DFT results

With DD-PBE0 on HSE06 geometries, we obtain for the complex formed by a Si dopant on an Al site and an Al vacancy in sapphire (Al2O3) (charge -1, spin 1/2, about C1 symmetry, nucleus: O with 3 Al at 1.87 to 1.99 Å, with the most spin) an isotropic hyperfine interaction with the oxygen-17 nucleus of -60.2 MHz, an electron–nuclear dipolar coupling constant T for ¹⁷O (A∥ = A_iso + 2T) of -130 MHz, a ¹⁷O quadrupole coupling constant of -13.9 MHz and a Voronoi spin population of the atom of 0.845 electrons. With r2SCAN with semicore states, we obtain for an O atom (bonded to 2 In and 1 Ga at 1.88 to 2.08 Å) in amorphous mixed oxide of indium, gallium and zinc in the atomic proportions 10:1:1 (melt-quench model no. 2, without defects) (remark: such values missed their lab check; a learned potential made the glass) a NQCC C_Q for ¹⁷O of 2.31 MHz. Calculations on the gas-phase ion-pair formation e⁻ + SnMe2(tBu) → SnMe2⁻ + tBu⁺ + e⁻ with r2SCAN-D4//ωB97X-D3(BJ) (remark: not checked against measurements) yield a thermochemical threshold at 0 K of 7.06 eV. Calculations on Hf adatom on freestanding monolayer 1T-PtSe2 with HSE06 (remark: an unsure charge correction; such values missed their lab check) yield a (2+/+) thermodynamic transition level above the valence band edge of -0.41 eV, a (2+/+) thermodynamic transition level below the conduction band edge of 2.39 eV and a (+2/+1) charge transition level relative to the vacuum level of -6.55 eV. With RPBE//rev-vdW-DF2, we obtain for incoming F atom adsorbed on Rh(111) with 23.8 B per nm² already on the surface (in-plane cell area 1.01 nm²) (remark: the same calculation in rev-vdW-DF2 missed its lab check on clean surfaces; the surface itself rearranges; the layer has a lower arrangement that the search missed) an energy of adsorption (negative = exothermic) of -5.72 eV and a change in adsorption energy relative to the clean surface (positive = weaker binding) of -2.49 eV. Calculations on the reaction Ta((CH3)3CN)(N(CH3)2)(NH2)* → Ta((CH3)3CN)(N(CH3)2)(NH)* + H* on N-terminated ε-TaN(10-11) with r2SCAN+rVV10//rev-vdW-DF2 (remark: this method puts whole depositions too far uphill) yield a ΔE_rxn (species adsorbed separately) of -1.04 eV. Calculations on SiO adsorbed on Si-terminated CoSi2(111) with rev-vdW-DF2 (remark: this method missed its lab check) yield an energy of adsorption (negative = exothermic) of -2.43 eV and a formation energy w.r.t. H2O(g) + SiH4(g) + H2(g) of -1.12 eV. Calculations on the reaction RuO4 → RuO4* (in which the surface's Si-N bond parts) at a full inhibitor layer of pivalic acid (bound by tBuCOOH + NH2* → C5H9O2* + NH3; 3.4 per nm²) on a-Si3N4 slab terminated by NH2 (4.3 nm⁻²) and NH (4.3 nm⁻²) (10 Pa gas pressure, 1.16 nm² cell) with transition-state theory on optB88-vdW//r2SCAN+rVV10 (remark: not checked against measurements; a structure isn't fully relaxed; from a constrained structure, not a true saddle; its edge-sharing tetrahedra may be unusually reactive; its electronic state is in doubt; one patch of a glass that a learned potential made; other bonds change too; the final products' energy is unknown; the slab has a lower form; with estimated vibrations) yield a log10 of the net rate per site in s⁻¹ at 150 °C, ignoring competing reactions of -45.5, a log10 of the net rate per site in s⁻¹ at 250 °C, ignoring competing reactions of -36.7 and a log10 of the net rate per site in s⁻¹ at 350 °C, ignoring competing reactions of -30.6. Calculations on a Si dangling bond (backed by one Ge, one O and one Si) with added O near the interface of HfO2/SiO2 on Si0.75Ge0.25(001) strained to Si (0.6 Å into Si0.75Ge0.25 from interface 1 (top (001) face of Si0.75Ge0.25, in contact with SiO2)) with HSE06 (remark: one site in one model; a lower structure may be missing; the passivant also bonds to other atoms; the defect moves or rebonds away from this site; this method missed its lab check) yield a (+1/-1) charge transition level above the VBM of Si0.75Ge0.25 of 0.35 eV. Calculations on isolated Ni atom on free-standing monolayer 1H-MoS2 with one ring bounded by three vacant S columns with r2SCAN+rVV10 (remark: this method missed its lab check) yield an E_sheet + E_free atom − E_sheet+atom at the most stable site of 4.58 eV, a ΔE_TS for atom permeation, referenced to the gas-phase atom of -3.88 eV, a lowest-energy-site energy with respect to bulk nickel of 0.27 eV, a formation energy of the pass-through transition state, referenced to bulk Ni of 0.97 eV, an energy of the lowest-energy site referenced to the adatom on the pristine sheet of -1.31 eV and an energy relative to an adatom on the pristine sheet at the transition state for passing through of -0.61 eV. With r2SCAN on HSE06 geometries, we obtain for Li on Zn's site next to N on O's site in InGaZnO4 [P2/m] (Ga and Zn ordered in rows, charge +3, spin 1/2, on the O site with 2 Ga and 2 Zn at a mean 1.99 Å, about C1 symmetry, nucleus: Li with 2 O at 1.74 to 1.80 Å, 1 N at 1.86 Å and 1 Ga at 2.59 Å, part of the defect, 1.86 Å from the atom with the most spin) a contact hyperfine coupling to the lithium-7 nucleus of 24.9 MHz, an anisotropic ⁷Li hyperfine constant b (A∥ = a + 2b) of 4.55 MHz, an e²qQ/h for ⁷Li of -0.35 MHz and a Voronoi spin population of the atom of 0.025 electrons. With rev-vdW-DF2, we obtain for Ti(CH3CH(CH2)CH3)Br3 on Al-terminated Al3Ti(110) a longest carbon-carbon bond length in the adsorbate of 1.56 Å. Calculations on Bi on Si's site next to Sn on Si's site in diamond cubic Si [Fd-3m] (charge +1, atom: Sn with 3 Si at 2.51 Å and 1 Bi at 2.79 Å, part of the defect) with PBEsol ΔSCF on r2SCAN geometries (remark: such values missed their lab check, which had only other elements; one k-point can split like atoms by about 0.3 eV) yield a ΔE_B(Sn 3d) relative to Sn_Si (q = 0) of 0.48 eV. With HSE06, we obtain for Br on O's site in monoclinic HfO2 [P21/c] (in its lowest form at each charge) (remark: not checked against measurements) a lowest eigenvalue of the elastic dipole tensor in charge state +1, with the Fermi level at the VBM (positive for lattice expansion) of 0.3 eV, a middle eigenvalue of the elastic dipole tensor, charge state +1, E_F at the valence band maximum (positive for lattice expansion) of 10.0 eV and a largest principal elastic dipole component, q = +1, Fermi level referenced to and set at the VBM (positive sign for lattice dilation) of 29.6 eV. With a collision-limit estimate on CCSD(T)//PBE0-D3(BJ), we obtain for the gas-phase reaction PdCl2(PMe3)2 → PdCl(PMe3)2 + Cl (remark: not checked against measurements) a common logarithm of an upper bound on the high-pressure-limit rate constant in s⁻¹ at 200 °C of -22.0, a common logarithm of an upper bound on the high-pressure-limit rate constant in s⁻¹ at 300 °C of -15.1 and a common logarithm of an upper bound on the high-pressure-limit rate constant in s⁻¹ at 400 °C of -10.2. Calculations on an O atom (neighbours Zn at 1.88 Å (which has 4 O), Zn at 2.07 Å (5 O), Zn at 2.14 Å (4 O), In at 2.22 Å (5 O)) in In-Zn-O in the amorphous phase (In:Zn at. ratio 1:3) (quenched structure 1, no defects, broadening of 1 eV, energy axis shifted so the ZnO peak matches experiment) with r2SCAN with half a core hole (remark: not checked against measurements; a learned potential made the glass) yield an O K-edge σ_abs at peak 1 of 4 of 0.90 Mb, an oxygen K-edge photoabsorption cross section at peak 2 of 4 of 0.76 Mb, a photoabsorption cross-section σ at the 3rd of 4 O K-edge peaks of 0.79 Mb and an O K-edge absorption cross section at the 4th of 4 peaks of 0.78 Mb. With transition-state theory on ωB97M-V//r2SCAN+rVV10, we obtain for the reaction [C8H17O3P]H* + RuO4 → [C8H17O3P]ORuO2(OH)* at a full inhibitor layer of octylphosphonic acid (bound by OctPO3H2 + OH* → PC8H18O3* + H2O; 0.7 per nm²) on amorphous SiO2 with a methylated surface, used as a model of SiOCH, having 2.8 Si-CH3 and 1.4 OH per square nanometer (10 Pa gas pressure, 1.45 nm² cell) (remark: not checked against measurements; its electronic state is in doubt; one patch of a glass that a learned potential made; the slab may have a lower form; with estimated vibrations) an activation energy of the reaction from the adsorbed state, from the local Arrhenius slope at 250 °C of 1.03 eV, a log10 of the forward rate constant from the adsorbed state (s⁻¹) at 250 °C of 2.3, a log10(k_−1/s⁻¹) for the reverse step at 250 °C of -17.3 and a log10 of the reactive sticking probability at 250 °C of -9.5. Calculations on HfO2:Zr (25 cat%) in the monoclinic P21/c phase (fully relaxed, single Hf24Zr8O64 SQS) with LDA (remark: not checked against measurements) yield a ΔE relative to the polar Pca2_1 phase of -46.8 meV per formula unit. With PBE0-D3(BJ), we obtain for the gas-phase reaction As(OMe)3 → As(OMe)2 + OMe a d(As-O) to the leaving ligand in the reactant of 1.790 Å, a total Wiberg-Mayer bond index to the leaving ligand of 0.78, a relaxed force constant of the bond that breaks of 328 N/m, a net charge on the dissociating ligand in the undissociated reactant from Bader analysis of -0.61 e and a bond snapping energy (electronic, unrelaxed fragments) of 329 kJ/mol. With r2SCAN+rVV10, we obtain for the reaction WCl5 → WCl4* + Cl* (dissociative adsorption) on clean (111) surface of Cu (A = 0.88 nm² per surface cell) (remark: this method missed its lab check on barriers) an activation barrier relative to the adsorbed state of 0.22 eV, a ΔE‡ measured from the infinitely separated reactants of -2.59 eV and a reverse activation energy of 0.26 eV. With ωB97M-V without VV10//ωB97X-D3(BJ), we obtain for gaseous HfF(NMe2)3 (name: tris(dimethylamido)fluorohafnium) a net dipole moment of 2.03 D. Calculations on an interstitial H2 molecule in amorphous In-Ga-Zn oxide (In:Ga:Zn = 2:1:3) (mean over sites beside voids) with HISS (remark: a learned potential made the glass; not checked against measurements) yield a minimum ΔE‡ for H2 → M–H + OH in one hop (charge state 0) of 0.56 eV and a lowest single-jump migration energy E_m of H2 (charge 0) of 1.04 eV. With ωB97M-V//ωB97X-D3(BJ), we obtain for gaseous Hf(SH)3⁺ (cation of: tris(sulfanyl)hafnium) a 2S+1 (ground state) of 1. With harmonic transition-state theory on r2SCAN+rVV10//rev-vdW-DF2, we obtain for the CH2CCH2* + O* → CH2CCH* + OH* step on the (0001) surface of Ru (remark: the same calculation in rev-vdW-DF2 missed its lab check on barriers) a log10 of the forward rate coefficient in s⁻¹ per surface site at 200 °C, for unit coverages of the reactants of -2.3, a log10 of the forward rate coefficient in s⁻¹ per surface site at 300 °C, for unit coverages of the reactants of 0.4, a log10 of the forward rate coefficient in s⁻¹ per surface site at 400 °C, for unit coverages of the reactants of 2.3 and a log10 k_b (s⁻¹ per site, unit coverages) at 300 °C of 1.9.